SrRh2Sn2 in P4/nmm
functional: r2SCAN
superconducting pairing gap: 0.025 meV
London penetration depth λL: 64 nm
coherence length ξ: 3000 nm
Sommerfeld constant γ including the electron-phonon factor (1 + λ): 7.5 mJ/(K² mol of formula units)
spin-summed Fermi-level DOS: 0.46 per eV per atom
unscreened plasma frequency: 3.6 eV

Ca2 O4 Pt1 in Pbam
functional: r2SCAN
remark: without LO-TO splitting
maximum zone-center phonon frequency (no LO-TO splitting): 604 cm-1

Ba5 Bi3 F1 in I4/mcm
functional: r²SCAN+rVV10
specific heat capacity at constant volume cV (T = 298 K): 0.165 J g⁻¹ K⁻¹

In4 O9 Sc2 in P-3c1, evaluated at temperature T = 600 K
functional: r2SCAN
κL along a: 4.9 W/m-K
κ_lat (b axis): 4.9 W/m-K
κL,c: 4.9 W/m-K